[r2SCAN] Co(IO3)2 (space group P21), at 300 kelvin: κL along a in a single 100 nm grain = 2.0 W/(m K), grain-interior phonon thermal conductivity parallel to b at 100 nm grain size = 1.1 W/(m K), intragranular κ_lat along the c axis (grain size 100 nm) = 1.9 W/(m K)
[r2SCAN] TaON (space group I41md), at 600 K: κL along a in a single 100 nm grain = 5.3 W/(m K), grain-interior phonon thermal conductivity parallel to b at 100 nm grain size = 5.3 W/(m K), intragranular κ_lat along the c axis (grain size 100 nm) = 1.8 W/(m K)
[r2SCAN] SmMg2H7 (space group P41212), at 300 kelvin: κL along a in a single 100 nm grain = 1.8 W/(m K), grain-interior phonon thermal conductivity parallel to b at 100 nm grain size = 1.8 W/(m K), intragranular κ_lat along the c axis (grain size 100 nm) = 1.9 W/(m K)
[r2SCAN] YNbO4 (space group I41/amd), at 300 kelvin: κL along a in a single 100 nm grain = 2.7 W/(m K), grain-interior phonon thermal conductivity parallel to b at 100 nm grain size = 2.7 W/(m K), intragranular κ_lat along the c axis (grain size 100 nm) = 3.2 W/(m K)
[r2SCAN] MoTe2O7 (space group P21/c), at 300 kelvin: κL along a in a single 100 nm grain = 1.4 W/(m K), grain-interior phonon thermal conductivity parallel to b at 100 nm grain size = 1.0 W/(m K), intragranular κ_lat along the c axis (grain size 100 nm) = 1.3 W/(m K)
[r2SCAN+rVV10] Sr3BiAs (space group Pmmn), at 300 K: κL along a in a single 100 nm grain = 0.66 W/(m K), grain-interior phonon thermal conductivity parallel to b at 100 nm grain size = 0.60 W/(m K), intragranular κ_lat along the c axis (grain size 100 nm) = 0.43 W/(m K)
[r2SCAN] GaAl2N3 (space group Cm), at 600 kelvin: κL along a in a single 100 nm grain = 16 W/(m K), grain-interior phonon thermal conductivity parallel to b at 100 nm grain size = 31 W/(m K), intragranular κ_lat along the c axis (grain size 100 nm) = 16 W/(m K)
[r2SCAN+rVV10] K6MnTe4 (space group P63mc), at 300 kelvin: κL along a in a single 100 nm grain = 0.53 W/(m K), grain-interior phonon thermal conductivity parallel to b at 100 nm grain size = 0.53 W/(m K), intragranular κ_lat along the c axis (grain size 100 nm) = 0.55 W/(m K)